{"formula": "SrCu4Al", "sg": "Cmmm", "case": "(110) surface", "xc": "r²SCAN", "specific surface energy [J/m^2]": 1.0}
{"formula": "lanthanum copper aluminum oxide (La4CuAl3O12)", "sg": "#167", "case": "neutral O-site vacancy", "xc": "r²SCAN", "ΔM_tot per vacancy [Bohr magnetons]": -2}
{"formula": "manganese titanium nitride (Mn3Ti2N5)", "sg": "#139", "xc": "r²SCAN", "theoretical band gap [eV]": 0.0}
{"formula": "rubidium titanium oxide (RbTi2O4)", "sg": "#2", "xc": "r²SCAN", "density ρ [g cm⁻³]": 4.15, "decomposition energy (negative if stable) [meV atom⁻¹]": 20, "cohesive energy of the solid [eV atom⁻¹]": 6.06}
{"formula": "SnGe3Te4", "sg": "#160", "xc": "r2SCAN+rVV10", "net spin moment [μB per atom]": 0.0}
{"formula": "AlTiAsO6", "sg": "P321", "xc": "r²SCAN", "compression modulus [GPa]": 226}
{"formula": "NaSr4GaAs2Te3", "sg": "#15", "case": "(1 0 4) slab", "xc": "r2SCAN+rVV10", "specific surface energy [J/m^2]": 0.5}
{"formula": "HfIrAs", "sg": "Pnma", "xc": "r²SCAN", "net spin moment [μB per atom]": 0.0}
{"formula": "lead tungsten telluride (PbWTe3)", "sg": "#62", "xc": "r2SCAN+rVV10", "mean atomic volume [Å³/atom]": 28}
{"formula": "Fe-Ga compound Fe3Ga2", "sg": "#166", "case": "(0001) slab", "xc": "RPBE", "Ead of O using RPBE [eV]": -0.11}
{"formula": "K2Zr6C3O6", "sg": "#162", "xc": "r²SCAN", "net spin moment [μB per atom]": 0.0}
{"formula": "SnV2O7", "sg": "P21", "case": "neutral O vacancy", "xc": "r²SCAN", "ΔM_tot per vacancy [Bohr magnetons]": 2}
{"formula": "NaInGeSe4", "sg": "#82", "xc": "r2SCAN+rVV10", "G-modulus [GPa]": 10, "elastic modulus [GPa]": 26}
{"formula": "Sr4Cd2As2Se3", "sg": "#164", "case": "(01-12) slab", "xc": "r2SCAN+rVV10", "specific surface energy [J/m^2]": 0.7}
{"formula": "Sc3Ta2S10", "sg": "P-1", "xc": "r2SCAN+D4", "net spin moment [μB per atom]": 0.0}
{"formula": "barium strontium tin selenide (BaSrSn2Se4)", "sg": "#3", "case": "Sb incorporated on the Se sublattice", "xc": "the study of a defect (r2SCAN+rVV10, against HSE06's band edges, with one trapped carrier's self-interaction removed)", "defect formation enthalpy at mid-gap EF under the growth conditions most favourable to the defect [eV]": 0.52}
{"formula": "Sn3Nb7O20", "sg": "C2/c", "xc": "r²SCAN", "formation energy [eV atom⁻¹]": -2.6}
{"formula": "rubidium indium rhenium oxide (Rb2In3Re5O20)", "sg": "#15", "xc": "r²SCAN", "net spin moment [μB per atom]": 0.0}
{"formula": "Li4MgGe2TeSe6", "sg": "#9", "xc": "r²SCAN", "mean atomic volume [Å³/atom]": 25}
{"formula": "KLa(O2)2", "sg": "#12", "case": "(1 0 0) slab", "xc": "band alignment in G0W0 (on r2SCAN's bands)", "ionisation energy of the most stable surface (G₀W₀) [eV]": 6.72, "depth of the G0W0 quasiparticle conduction band edge below the vacuum level [eV]": 0.77}
{"formula": "Hf2Zr4Pb2SnC4", "sg": "P-6m2", "xc": "r²SCAN", "compression modulus [GPa]": 116}
{"formula": "Ti-Ta-Os compound TiTaOs2", "sg": "#225", "xc": "r²SCAN", "G-modulus [GPa]": 123, "elastic modulus [GPa]": 324}
{"formula": "GeAs", "sg": "#194", "xc": "r²SCAN", "mean atomic volume [Å³/atom]": 25}
{"formula": "GaZr2SiTe2", "sg": "#115", "xc": "r²SCAN", "formation energy [eV atom⁻¹]": -0.8}